compound	system	theory	remark	result
CH3O adsorbed on Ru(10-15) with a precoverage of 8.9 CO nm⁻²	slab cell with a surface area of 1.35 nm²	rev-vdW-DF2	the layer rearranges into a higher form than its reference, and a lower one may exist; the search may have missed a lower arrangement of the layer	net Bader charge on the adsorbate -0.34 e; work function change on adsorption -0.45 eV; highest harmonic wavenumber of the adsorbate 3052 cm-1
SiHSiH on Rh(100)	-	rev-vdW-DF2	an adsorbate has partly split	net Bader charge on the adsorbate 1.40 e; work function change on adsorption (one adsorbate per 1.16 nm²) -0.07 eV; highest harmonic wavenumber of the adsorbate 2087 cm-1
CH3OH on the (110) surface of molybdenum precovered with 6.2 oxygen atoms per nm²	slab cell with a surface area of 1.12 nm²	rev-vdW-DF2	-	net Bader charge on the adsorbate 0.05 e; work function change on adsorption -0.78 eV; highest harmonic wavenumber of the adsorbate 3402 cm-1
Co(CO)2 adsorbed on the AlCl-precovered (5.5 nm⁻²), Al/Co-terminated CoAl(110) surface	slab cell with a surface area of 0.91 nm²	rev-vdW-DF2	the layer rearranges into a higher form than its reference, and a lower one may exist	net Bader charge on the adsorbate -1.53 e; work function change on adsorption 1.12 eV; highest harmonic wavenumber of the adsorbate 1994 cm-1